{"formula": "Y3NS3", "sg": "Pnma", "xc": "DFT-r2SCAN", "electron density-of-states effective mass [m0]": 0.68, "effective density of states for electrons at room temperature [cm^-3]": 1.4e+19, "ΔE to next CB [eV]": 0.26, "hole mass [m0]": 1.4, "m*_DOS,h [m0]": 1.8, "hole effective density of states (Nv) at room temperature [cm^-3]": 6.3e+19}
{"formula": "KAgZnCl4", "sg": "P21/m", "xc": "r²SCAN+rVV10", "electron density-of-states effective mass [m0]": 0.42, "effective density of states for electrons at room temperature [cm^-3]": 6.8e+18, "ΔE to next CB [eV]": 1.30, "hole mass [m0]": 9.2, "m*_DOS,h [m0]": 8.7, "hole effective density of states (Nv) at room temperature [cm^-3]": 6.4e+20}
{"formula": "MnMoF5", "sg": "C2/c", "xc": "r²SCAN+U", "electron density-of-states effective mass [m0]": 0.82, "effective density of states for electrons at room temperature [cm^-3]": 1.9e+19, "E(next same-spin CB) − E(lowest CB) [eV]": 0.54, "ΔE from CBM to opposite-spin CBM [eV]": 0.05, "hole mass [m0]": 4.5, "m*_DOS,h [m0]": 3.7}
{"formula": "RbNa2Cu3As2", "sg": "R-3m", "xc": "DFT-r2SCAN", "electron density-of-states effective mass [m0]": 0.29, "effective density of states for electrons at room temperature [cm^-3]": 3.9e+18, "ΔE to next CB [eV]": 1.26, "hole mass [m0]": 0.50, "m*_DOS,h [m0]": 0.91, "hole effective density of states (Nv) at room temperature [cm^-3]": 2.2e+19}
{"formula": "Ce2O(PO4)2", "sg": "Cmce", "xc": "DFT-r2SCAN", "electron density-of-states effective mass [m0]": 30, "effective density of states for electrons at room temperature [cm^-3]": 4.1e+21, "ΔE to next CB [eV]": 0.00, "hole mass [m0]": 5.3, "m*_DOS,h [m0]": 12, "hole effective density of states (Nv) at room temperature [cm^-3]": 1.1e+21}
{"formula": "AgScS2", "sg": "C2/m", "xc": "DFT-r2SCAN", "electron density-of-states effective mass [m0]": 1.6, "effective density of states for electrons at room temperature [cm^-3]": 5e+19, "ΔE to next CB [eV]": 0.14, "hole mass [m0]": 0.41, "m*_DOS,h [m0]": 0.47, "hole effective density of states (Nv) at room temperature [cm^-3]": 8e+18}
{"formula": "half-Heusler LiAlSi", "xc": "DFT-r2SCAN", "electron density-of-states effective mass [m0]": 0.65, "effective density of states for electrons at room temperature [cm^-3]": 1.3e+19, "ΔE to next CB [eV]": 0.80, "hole mass [m0]": 0.25, "m*_DOS,h [m0]": 1.1, "hole effective density of states (Nv) at room temperature [cm^-3]": 2.9e+19}
{"formula": "ordered RbYbSb0.5As0.5", "sg": "P4mm", "xc": "r²SCAN+rVV10", "electron density-of-states effective mass [m0]": 0.82, "effective density of states for electrons at room temperature [cm^-3]": 1.9e+19, "ΔE to next CB [eV]": 0.15, "E(VB) − E(VB−1) [eV]": 0.00}
{"formula": "MnIn6Cl8", "sg": "R-3", "xc": "r²SCAN+U+rVV10", "electron density-of-states effective mass [m0]": 5.1, "effective density of states for electrons at room temperature [cm^-3]": 2.9e+20, "E(next same-spin CB) − E(lowest CB) [eV]": 0.05, "hole mass [m0]": 2.3, "m*_DOS,h [m0]": 6.4, "hole effective density of states (Nv) at room temperature [cm^-3]": 4.1e+20}
{"formula": "Na3GaB4O9", "sg": "P21/m", "xc": "DFT-r2SCAN", "electron density-of-states effective mass [m0]": 0.59, "effective density of states for electrons at room temperature [cm^-3]": 1.1e+19, "ΔE to next CB [eV]": 1.45, "hole mass [m0]": 6.3, "m*_DOS,h [m0]": 8.5, "hole effective density of states (Nv) at room temperature [cm^-3]": 6.2e+20}
{"formula": "Li2ZnH4", "sg": "Pnma", "xc": "DFT-r2SCAN", "electron density-of-states effective mass [m0]": 0.72, "effective density of states for electrons at room temperature [cm^-3]": 1.5e+19, "ΔE to next CB [eV]": 0.00, "hole mass [m0]": 1.4, "m*_DOS,h [m0]": 3.8, "hole effective density of states (Nv) at room temperature [cm^-3]": 1.9e+20}
{"formula": "ordered Na1.5Li0.5MnO3", "sg": "C2/m", "xc": "r²SCAN+U", "electron density-of-states effective mass [m0]": 2.2, "effective density of states for electrons at room temperature [cm^-3]": 7.9e+19, "E(next same-spin CB) − E(lowest CB) [eV]": 0.20, "ΔE from CBM to opposite-spin CBM [eV]": 0.93, "hole mass [m0]": 8.8, "m*_DOS,h [m0]": 8.1}